First-principles data

Within derived from the RPA on the spins' coupling (on r²SCAN+U's orbitals), Sr2CoSi2O7 (P-421m) (remark: too small to rank the orders) is found to have an E_FM − E_AFM for the lowest antiparallel configuration (RPA) of 1.3 meV per magnetic atom. O3-sodium chromite (R-3m) was studied in derived from the RPA on the spins' coupling (on r²SCAN+U's orbitals), where its E_FM − E_AFM for the lowest antiparallel configuration (RPA) equals 22 meV per magnetic atom. Within derived from the RPA on the spins' coupling (on r²SCAN+U's orbitals), CoBaO2 (P3121) is found to have an E_FM − E_AFM for the lowest antiparallel configuration (RPA) of 68 meV per magnetic atom. Within derived from the RPA on the spins' coupling (on r²SCAN+U's orbitals), MnCuCl3 (R-3) (remark: too small to rank the orders) is found to have an E_FM − E_AFM for the lowest antiparallel configuration (RPA) of 0.2 meV per magnetic atom. Within derived from the RPA on the spins' coupling (on r²SCAN+U's orbitals), Li4FeSbO6 (C2) (remark: too small to rank the orders) is found to have an E_FM − E_AFM for the lowest antiparallel configuration (RPA) of 2 meV per magnetic atom. ilmenite-type manganese metastannate was studied in derived from the RPA on the spins' coupling (on r²SCAN+U's orbitals), where its E_FM − E_AFM for the lowest antiparallel configuration (RPA) equals 12 meV per magnetic atom. Within derived from the RPA on the spins' coupling (on r²SCAN+U's orbitals), MnMgTe2 (P-4m2) is found to have an E_FM − E_AFM for the lowest antiparallel configuration (RPA) of 25 meV per magnetic atom. CoMgAs2O7 (P21/c) was studied in derived from the RPA on the spins' coupling (on r²SCAN+U's orbitals) (remark: too small to rank the orders), where its E_FM − E_AFM for the lowest antiparallel configuration (RPA) equals 1.1 meV per magnetic atom. Sr3Fe2O5Br2 (I4/mmm) was studied in derived from the RPA on the spins' coupling (on r²SCAN+U's orbitals), where its E_FM − E_AFM for the lowest antiparallel configuration (RPA) equals 263 meV per magnetic atom. Within derived from the RPA on the spins' coupling (on r²SCAN+U's orbitals), nchwaningite (Mn2SiO3(OH)2·H2O) is found to have an E_FM − E_AFM for the lowest antiparallel configuration (RPA) of 17 meV per magnetic atom. delafossite silver ferrite (R-3m) was studied in derived from the RPA on the spins' coupling (on r²SCAN+U's orbitals), where its E_FM − E_AFM for the lowest antiparallel configuration (RPA) equals 14 meV per magnetic atom. Fe5Li2Si5O16 (P1) was studied in derived from the RPA on the spins' coupling (on r²SCAN+U's orbitals), where its E_FM − E_AFM for the lowest antiparallel configuration (RPA) equals 14 meV per magnetic atom. pyrophanite (manganese titanate) (R-3) was studied in derived from the RPA on the spins' coupling (on r²SCAN+U's orbitals), where its E_FM − E_AFM for the lowest antiparallel configuration (RPA) equals 29 meV per magnetic atom. Within derived from the RPA on the spins' coupling (on r²SCAN+U's orbitals), Cr3Al3Li4Sb2O16 (Cm) is found to have an E_FM − E_AFM for the lowest antiparallel configuration (RPA) of 18 meV per magnetic atom. MnSnB2O6 (R-3) was studied in derived from the RPA on the spins' coupling (on r²SCAN+U's orbitals) (remark: too small to rank the orders), where its E_FM − E_AFM for the lowest antiparallel configuration (RPA) equals 0.0 meV per magnetic atom. CdCrO5As (C2/c) was studied in derived from the RPA on the spins' coupling (on r²SCAN+U's orbitals), where its E_FM − E_AFM for the lowest antiparallel configuration (RPA) equals 28 meV per magnetic atom. Within derived from the RPA on the spins' coupling (on r²SCAN+U's orbitals), orthorhombic MoCaO3 is found to have an E_FM − E_AFM for the lowest antiparallel configuration (RPA) of 136 meV per magnetic atom.